amorphous-phase InGaZnO4, O atom (bonded to 1 In, 1 Ga and 2 Zn; 2.98 Å from the defect) at an O vacancy holding one H (charge -1; as H on metal; the missing O was bonded to 1 In and 3 Zn; nearest metals Zn at 1.7 Å, Zn at 1.9 Å, Zn at 2.6 Å, In at 3.1 Å and Ga at 3.3 Å)
functional: r²SCAN
remark: not checked against measurements; a learned potential made the glass; metals trap two of the electrons, and in HSE06 such forms are almost never as stable as charge +1; without the cell's charged background, about 0.2 eV higher per unit of positive charge; with the core hole its sign may differ
initial-state O 1s binding energy relative to the average for oxygen in the defect-free film: 0.34 eV
initial-state ΔBE(O 1s) vs. the same atom without the defect: 0.18 eV

am-SiO2 with a surface OH concentration of 4.1 per nm², Cl atom (bonded to In; one of 2 alike) of intact adsorbed InCl3, θ = 0.69 nm⁻²
functional: PBEsol ΔSCF on r2SCAN+rVV10 geometries
remark: not checked against measurements; one small patch, and a learned potential made the glass; the surface is metastable, as it has a lower form
Cl 2p3/2 XPS chemical shift referenced to the Cl atom bonded to In in the free InCl3 molecule: -1.30 eV

dimerized Si(100)-(2×1) slab with one Si–OH and one Si–H bond per dimer (all Si–OH on the same side of the row), band of the Si-H stretch of SiH bonded to three Si (one mode per cell) at the reacting site after the step O-H* + HfCl4 → O-HfCl3* + HCl, cell area 1.2 nm²
functional: rev-vdW-DF2
remark: the product may have lower forms
band position (harmonic approximation): 2114 1/cm

cyclo[C(CH(CH3)2)CH2CH2CH(CH3)CH2CH2]* → cyclo[C(CH(CH3)2)CH2CH2CH(CH3)CH2CH]* + H* on Ru(10-11)
functional: RPBE//rev-vdW-DF2
remark: not checked against measurements
energy change of the surface reaction, each species adsorbed on its own: -0.39 eV

bare monoclinic HfO2(-111), F atom (bonded to Mo; F-Mo 1.82 Å; one of 2 alike) of intact adsorbed MoF6, coverage 0.76 per nm²
functional: r2SCAN ΔSCF on r2SCAN+rVV10 geometries
remark: not checked against measurements; at best metastable, as a reacted form is lower; less sure, as electrons probably drifted into a level that the hole pulls down
F 1s XPS chemical shift referenced to the F atom bonded to Mo in the free MoF6 molecule: -2.25 eV
core-hole screening part of the F 1s CLS relative to F bonded to Mo in an isolated MoF6 molecule: -1.81 eV